Simulation summary

[DFT-r2SCAN] BaInGaH (P3m1): ρ = 5.65 g/cm³, signed distance to the hull of all other phases (positive above) = 115 meV/atom, atomisation energy per atom = 2.88 eV per atom, D(EF) = 0.35 per eV per atom
[DFT-r2SCAN] InMg2SbO6 (No. 146): ρ = 5.65 g/cm³, signed distance to the hull of all other phases (positive above) = -3 meV/atom, atomisation energy per atom = 4.79 eV per atom [expt.: InMg2SbO6 (rhombohedral Mg3TeO6 type, R-3): density = 5.43 g/cm³ (X-ray density)]
[DFT-r2SCAN] ZnPtSc (No. 63): ρ = 9.88 g/cm³, signed distance to the hull of all other phases (positive above) = -71 meV/atom, atomisation energy per atom = 4.74 eV per atom, D(EF) = 0.44 per eV per atom
[DFT-r2SCAN] AgTaO3 (silver tantalate) (No. 15): ρ = 7.72 g/cm³, atomisation energy per atom = 6.05 eV per atom [expt.: AgTaO3 (perovskite type): density = 9.244 g/cm³ (X-ray cell volume)]
[r2SCAN+rVV10] KAg5Se (Cmcm): ρ = 7.71 g/cm³, signed distance to the hull of all other phases (positive above) = 62 meV/atom, atomisation energy per atom = 3.06 eV per atom, D(EF) = 0.15 per eV per atom
[DFT-r2SCAN] NiSrGe2 (No. 63): ρ = 6.13 g/cm³, signed distance to the hull of all other phases (positive above) = -8 meV/atom, atomisation energy per atom = 4.10 eV per atom, D(EF) = 0.51 per eV per atom
[r2SCAN+rVV10] YNaRb2Cl6 (No. 225): ρ = 2.81 g/cm³, signed distance to the hull of all other phases (positive above) = 15 meV/atom, atomisation energy per atom = 3.98 eV per atom
[DFT-r2SCAN] AlCuLi (No. 74): ρ = 3.64 g/cm³, signed distance to the hull of all other phases (positive above) = 61 meV/atom, atomisation energy per atom = 3.20 eV per atom, D(EF) = 0.29 per eV per atom
[DFT-r2SCAN] La4PaCoRu (Cc): ρ = 7.96 g/cm³, signed distance to the hull of all other phases (positive above) = -7 meV/atom, atomisation energy per atom = 4.97 eV per atom, D(EF) = 0.93 per eV per atom
[DFT-r2SCAN] GaAuLi2 (No. 216): ρ = 7.93 g/cm³, signed distance to the hull of all other phases (positive above) = -27 meV/atom, atomisation energy per atom = 2.88 eV per atom, D(EF) = 0.28 per eV per atom
[r2SCAN+rVV10] AlGa6Cd (No. 6): ρ = 5.86 g/cm³, signed distance to the hull of all other phases (positive above) = 62 meV/atom, atomisation energy per atom = 2.85 eV per atom, D(EF) = 0.23 per eV per atom
[r2SCAN+rVV10] HgTi2Si2N5 (P-6m2): ρ = 6.02 g/cm³, atomisation energy per atom = 5.73 eV per atom, D(EF) = 0.196 per eV per atom
[DFT-r2SCAN] Ni2YbGeP (No. 107): ρ = 8.86 g/cm³, signed distance to the hull of all other phases (positive above) = -7 meV/atom, atomisation energy per atom = 4.56 eV per atom, D(EF) = 0.72 per eV per atom
[DFT-PBE] BeHfB (No. 187): ρ = 9.70 g/cm³, signed distance to the hull of all other phases (positive above) = -13 meV/atom, atomisation energy per atom = 6.07 eV per atom, D(EF) = 0.33 per eV per atom
[r2SCAN+rVV10] BiMnNa (No. 186): ρ = 6.33 g/cm³, atomisation energy per atom = 2.58 eV per atom
[DFT-r2SCAN] CaYSi4 (P6/mmm): ρ = 3.40 g/cm³, atomisation energy per atom = 4.59 eV per atom, D(EF) = 0.44 per eV per atom
[DFT-r2SCAN] L21 GaFeNi2: ρ = 8.68 g/cm³, signed distance to the hull of all other phases (positive above) = 29 meV/atom, atomisation energy per atom = 4.44 eV per atom, D(EF) = 0.92 per eV per atom
[r2SCAN+rVV10] CsBr4Cl (No. 11): ρ = 3.77 g/cm³, signed distance to the hull of all other phases (positive above) = 37 meV/atom, atomisation energy per atom = 2.12 eV per atom
[DFT-r2SCAN] Sr2Cl (No. 164): ρ = 3.07 g/cm³, atomisation energy per atom = 2.97 eV per atom, D(EF) = 0.176 per eV per atom
[DFT-r2SCAN] chalcopyrite AgInS2 (I-42d): ρ = 4.83 g/cm³, signed distance to the hull of all other phases (positive above) = -32 meV/atom [expt.: density = 5 g/cm³ (chalcopyrite, low-temperature form)]
[rev-vdW-DF2] InCl3 (indium(III) chloride) (No. 194): ρ = 3.05 g/cm³, signed distance to the hull of all other phases (positive above) = 147 meV/atom [expt.: InCl3 (C2/m): density = 3.46 g/cm³ (298 K)]
[r2SCAN+rVV10] WNbO2Cl4 (No. 2): ρ = 4.80 g/cm³, signed distance to the hull of all other phases (positive above) = -13 meV/atom, atomisation energy per atom = 5.10 eV per atom, D(EF) = 0.17 per eV per atom
[r2SCAN+rVV10] MgGe3Te4 (R3m): ρ = 5.85 g/cm³, atomisation energy per atom = 3.28 eV per atom
[DFT-r2SCAN] In2Rh3S2 shandite: ρ = 8.03 g/cm³, signed distance to the hull of all other phases (positive above) = -42 meV/atom, atomisation energy per atom = 4.48 eV per atom, D(EF) = 0.46 per eV per atom
[DFT-r2SCAN] HgInAlTe4 (I-4): ρ = 5.90 g/cm³, signed distance to the hull of all other phases (positive above) = 6 meV/atom, atomisation energy per atom = 2.66 eV per atom
[r2SCAN+rVV10] BaCd2I6 (Pmmn): ρ = 4.85 g/cm³, atomisation energy per atom = 2.61 eV per atom
[r2SCAN+rVV10] Na2ZrO3 (sodium zirconate) (No. 12): ρ = 4.18 g/cm³, signed distance to the hull of all other phases (positive above) = -173 meV/atom, atomisation energy per atom = 5.65 eV per atom [expt.: Na2ZrO3 (hexagonal): density = 4 g/cm³]
[r2SCAN+rVV10] ThK2Sb2 (No. 164): ρ = 4.96 g/cm³, atomisation energy per atom = 3.49 eV per atom
[r2SCAN+rVV10] Y2TeI2 (P-3m1): ρ = 5.45 g/cm³, atomisation energy per atom = 4.33 eV per atom, D(EF) = 0.45 per eV per atom
[DFT-r2SCAN] TiFeS (No. 216): ρ = 5.78 g/cm³, signed distance to the hull of all other phases (positive above) = 478 meV/atom, atomisation energy per atom = 4.72 eV per atom
[r2SCAN+rVV10] ScTlS2 (No. 194): ρ = 5.65 g/cm³, signed distance to the hull of all other phases (positive above) = 31 meV/atom, atomisation energy per atom = 4.76 eV per atom
[r2SCAN+D4] Mo3LiTe3I (No. 2), non-spin-polarized: ρ = 6.83 g/cm³